NiTi7N8(103) (space group P21/m, #11)
functional: DFT (r2SCAN)
surface energy: 1.43 J/m2

Na2SrSn(001) (space group Pmmn, #59)
functional: DFT (r2SCAN)
surface energy: 0.43 J/m2

Pb2SbBr(0001) (space group R-3m, #166)
functional: r2SCAN+rVV10
surface energy: 0.35 J/m2

La2Pd12Si7(3-2-11) (space group P-3, #147)
functional: DFT (r2SCAN)
surface energy: 1.25 J/m2

Sc2Au4ZnAl(01-12) (space group P-3m1, #164)
functional: DFT (r2SCAN)
surface energy: 1.45 J/m2

Zr4PtSi4(001) (space group C2/m, #12)
functional: DFT (r2SCAN)
surface energy: 1.90 J/m2

BaTcO3(211) (space group Pm-3m, #221)
functional: DFT (r2SCAN)
surface energy: 1.49 J/m2

Nb2Fe (space group I4/mmm), (211) surface
functional: DFT (PBEsol)
surface energy: 2.64 J/m2

KTaO3 (space group Pm-3m), (100) surface
functional: DFT (r2SCAN)
remark: may be polar
surface energy: 1.56 J/m2

Mg3Co2Ru(01-11) (space group P-3m1, #164)
functional: DFT (r2SCAN)
surface energy: 1.14 J/m2

PdGeF6 (space group Fm-3m), (311) surface
functional: DFT (r2SCAN)
surface energy: 0.45 J/m2

BiGaO3(111) (space group C2/c, #15)
functional: DFT (r2SCAN)
surface energy: 0.78 J/m2